DFT results

With DFT (r2SCAN), we obtain for Al7Sr2 (space group P-3m1, #164) a L* of 86, a CIELAB a* of 0.00, a b* of 1 and a CIELAB chroma C* of 1. With DFT (r2SCAN), we obtain for LaV2Al20 (space group Fd-3m) a L* of 85, a CIELAB a* of -1, a b* of 4 and a CIELAB chroma C* of 4.